Crystal  System  Theory  Remark  Result
CO(ads) on Mo(110)  slab cell with a surface area of 1.12 nm²  RPBE//rev-vdW-DF2  -  mean adsorption energy (per adsorbate, negative for favorable adsorption) at a surface density of 0.9 nm⁻² -1.35 eV; mean adsorption energy (per adsorbate, negative for favorable adsorption) at a surface density of 3.6 nm⁻² -1.43 eV; mean adsorption energy (per adsorbate, negative for favorable adsorption) at a surface density of 5.3 nm⁻² -1.39 eV; mean adsorption energy (per adsorbate, negative for favorable adsorption) at a surface density of 7.1 nm⁻² -1.39 eV; mean adsorption energy (per adsorbate, negative for favorable adsorption) at a surface density of 8.9 nm⁻² -1.34 eV; mean adsorption energy (per adsorbate, negative for favorable adsorption) at a surface density of 10.7 nm⁻² -1.29 eV
CH3 adsorbed on Al/Ni-terminated NiAl(110)  slab cell with a surface area of 0.94 nm²  optB88-vdW//rev-vdW-DF2  not checked against measurements  mean adsorption energy (per adsorbate, negative for favorable adsorption) at a surface density of 1.1 nm⁻² -1.59 eV; mean adsorption energy (per adsorbate, negative for favorable adsorption) at a surface density of 7.5 nm⁻² -1.70 eV; mean adsorption energy (per adsorbate, negative for favorable adsorption) at a surface density of 8.5 nm⁻² -1.73 eV; mean adsorption energy (per adsorbate, negative for favorable adsorption) at a surface density of 9.6 nm⁻² -1.63 eV; mean adsorption energy (per adsorbate, negative for favorable adsorption) at a surface density of 10.7 nm⁻² -1.49 eV
an adlayer of NH3 on Si-terminated IrSi(011) (axes b < a < c)  1.57 nm² cell  optB88-vdW//rev-vdW-DF2  not checked against measurements  mean adsorption energy (per adsorbate, negative for favorable adsorption) at a surface density of 0.6 nm⁻² -1.21 eV; mean adsorption energy (per adsorbate, negative for favorable adsorption) at a surface density of 2.5 nm⁻² -1.05 eV; mean adsorption energy (per adsorbate, negative for favorable adsorption) at a surface density of 3.8 nm⁻² -0.85 eV
C6H6(ads) layer on MoSi2(110) (tetragonal phase, Mo/Si-term.)  slab cell with a surface area of 1.25 nm²  rev-vdW-DF2  not checked against measurements  mean adsorption energy (per adsorbate, negative for favorable adsorption) at a surface density of 0.8 nm⁻² -0.77 eV; mean adsorption energy (per adsorbate, negative for favorable adsorption) at a surface density of 1.6 nm⁻² -0.75 eV; mean adsorption energy (per adsorbate, negative for favorable adsorption) at a surface density of 2.4 nm⁻² -0.71 eV; mean adsorption energy (per adsorbate, negative for favorable adsorption) at a surface density of 3.2 nm⁻² -0.67 eV
an adlayer of PF3 on Al-terminated RuAl(100)  1.07 nm² cell  optB88-vdW//rev-vdW-DF2  not checked against measurements  mean adsorption energy (per adsorbate, negative for favorable adsorption) at a surface density of 0.9 nm⁻² -1.93 eV; mean adsorption energy (per adsorbate, negative for favorable adsorption) at a surface density of 1.9 nm⁻² -1.83 eV; mean adsorption energy (per adsorbate, negative for favorable adsorption) at a surface density of 2.8 nm⁻² -1.71 eV
AlCl(ads) on Ru(0001)  slab cell with a surface area of 1.02 nm²  RPBE//rev-vdW-DF2  not checked against measurements; at best metastable in rev-vdW-DF2  mean adsorption energy (per adsorbate, negative for favorable adsorption) at a surface density of 11.8 nm⁻² -2.12 eV
CH3* adlayer on ε-TaN(10-11) (N termination)  slab cell with a surface area of 1.12 nm²  RPBE//rev-vdW-DF2  not checked against measurements  mean adsorption energy (per adsorbate, negative for favorable adsorption) at a surface density of 0.9 nm⁻² -2.31 eV; mean adsorption energy (per adsorbate, negative for favorable adsorption) at a surface density of 3.6 nm⁻² -2.29 eV; mean adsorption energy (per adsorbate, negative for favorable adsorption) at a surface density of 5.4 nm⁻² -2.06 eV; mean adsorption energy (per adsorbate, negative for favorable adsorption) at a surface density of 7.1 nm⁻² -1.88 eV; mean adsorption energy (per adsorbate, negative for favorable adsorption) at a surface density of 8.9 nm⁻² -1.58 eV; mean adsorption energy (per adsorbate, negative for favorable adsorption) at a surface density of 10.7 nm⁻² -1.33 eV
NO adlayer on the Si-terminated TaSi2 (10-12) facet  slab cell with a surface area of 1.53 nm²  r²SCAN+rVV10//rev-vdW-DF2  not checked against measurements; the surface itself rearranges; at best metastable in rev-vdW-DF2  mean adsorption energy (per adsorbate, negative for favorable adsorption) at a surface density of 9.2 nm⁻² -2.22 eV
adlayer of iPr-dad on Co(0001)  1.33 nm² cell, iPr-dad: 1,4-diisopropyl-1,4-diazabutadiene  r²SCAN+rVV10//rev-vdW-DF2  not checked against measurements; a forced packing, past saturation; its magnetic state may differ from rev-vdW-DF2's  mean adsorption energy (per adsorbate, negative for favorable adsorption) at a surface density of 3.0 nm⁻² -0.94 eV
cod adlayer on Pt(111)  1.69 nm² cell, cod: 1,5-cyclooctadiene  r²SCAN+rVV10//rev-vdW-DF2  not checked against measurements; lies above a mixture of thinner and denser layers in rev-vdW-DF2  mean adsorption energy (per adsorbate, negative for favorable adsorption) at a surface density of 2.4 nm⁻² -2.29 eV
AlF(ads) on Ir(111)  slab cell with a surface area of 1.03 nm²  r²SCAN+rVV10//rev-vdW-DF2  not checked against measurements; lies above a mixture of thinner and denser layers in rev-vdW-DF2  mean adsorption energy (per adsorbate, negative for favorable adsorption) at a surface density of 5.8 nm⁻² -4.27 eV; mean adsorption energy (per adsorbate, negative for favorable adsorption) at a surface density of 9.7 nm⁻² -4.20 eV
surface-bound CH3 on the Ni-terminated (100) plane of delta-phase Ni2Si (unit-cell axes b < a < c)  slab cell with a surface area of 1.05 nm²  optB88-vdW//rev-vdW-DF2  not checked against measurements; the surface itself rearranges; at best metastable in rev-vdW-DF2; may be far too high, as forms that rebuild the surface were set aside  mean adsorption energy (per adsorbate, negative for favorable adsorption) at a surface density of 12.4 nm⁻² -1.26 eV
PF3(ads) on Rh(211)  slab cell with a surface area of 1.07 nm²  rev-vdW-DF2  -  mean adsorption energy (per adsorbate, negative for favorable adsorption) at a surface density of 6.6 nm⁻² -1.35 eV
an adlayer of CO on Al/Co-terminated CoAl(110)  0.91 nm² cell  rev-vdW-DF2  not checked against measurements  mean adsorption energy (per adsorbate, negative for favorable adsorption) at a surface density of 1.1 nm⁻² -2.30 eV; mean adsorption energy (per adsorbate, negative for favorable adsorption) at a surface density of 6.6 nm⁻² -2.23 eV; mean adsorption energy (per adsorbate, negative for favorable adsorption) at a surface density of 8.8 nm⁻² -2.10 eV; mean adsorption energy (per adsorbate, negative for favorable adsorption) at a surface density of 9.9 nm⁻² -1.90 eV; mean adsorption energy (per adsorbate, negative for favorable adsorption) at a surface density of 11.0 nm⁻² -1.73 eV; mean adsorption energy (per adsorbate, negative for favorable adsorption) at a surface density of 13.2 nm⁻² -1.47 eV
CH3 adlayer on the Si-terminated CoSi2 (111) facet  slab cell with a surface area of 1.12 nm²  optB88-vdW//rev-vdW-DF2  not checked against measurements; the surface itself rearranges; at best metastable in rev-vdW-DF2; a forced packing, past saturation  mean adsorption energy (per adsorbate, negative for favorable adsorption) at a surface density of 13.5 nm⁻² -1.13 eV
an adlayer of CH3 on Si-terminated MnP-type RhSi(011) (axes b < a < c)  1.58 nm² cell  RPBE//rev-vdW-DF2  not checked against measurements  mean adsorption energy (per adsorbate, negative for favorable adsorption) at a surface density of 0.6 nm⁻² -2.25 eV; mean adsorption energy (per adsorbate, negative for favorable adsorption) at a surface density of 2.5 nm⁻² -2.25 eV; mean adsorption energy (per adsorbate, negative for favorable adsorption) at a surface density of 3.8 nm⁻² -2.19 eV; mean adsorption energy (per adsorbate, negative for favorable adsorption) at a surface density of 5.1 nm⁻² -2.16 eV; mean adsorption energy (per adsorbate, negative for favorable adsorption) at a surface density of 6.3 nm⁻² -1.90 eV; mean adsorption energy (per adsorbate, negative for favorable adsorption) at a surface density of 7.6 nm⁻² -1.69 eV
NH3 adsorbed on Ni/Si-terminated NiSi(111)  slab cell with a surface area of 1.16 nm²  RPBE//rev-vdW-DF2  not checked against measurements; at best metastable in rev-vdW-DF2  mean adsorption energy (per adsorbate, negative for favorable adsorption) at a surface density of 3.5 nm⁻² -0.29 eV; mean adsorption energy (per adsorbate, negative for favorable adsorption) at a surface density of 4.3 nm⁻² -0.13 eV; mean adsorption energy (per adsorbate, negative for favorable adsorption) at a surface density of 5.2 nm⁻² 0.01 eV
AlCl(ads) on Ni(111)  slab cell with a surface area of 0.85 nm²  RPBE//rev-vdW-DF2  not checked against measurements  mean adsorption energy (per adsorbate, negative for favorable adsorption) at a surface density of 9.4 nm⁻² -2.27 eV; mean adsorption energy (per adsorbate, negative for favorable adsorption) at a surface density of 10.6 nm⁻² -2.06 eV
CO adlayer on the Al-terminated Al3Ta (110) facet  slab cell with a surface area of 1.4 nm²  optB88-vdW//rev-vdW-DF2  not checked against measurements; at best metastable in rev-vdW-DF2  mean adsorption energy (per adsorbate, negative for favorable adsorption) at a surface density of 13.6 nm⁻² -0.62 eV
adsorbate layer of NH3 on Si-terminated C54-type TiSi2(111)  slab cell with a surface area of 1.36 nm²  r²SCAN+rVV10//rev-vdW-DF2  not checked against measurements; the surface itself rearranges; a forced packing, past saturation  mean adsorption energy (per adsorbate, negative for favorable adsorption) at a surface density of 5.9 nm⁻² -0.13 eV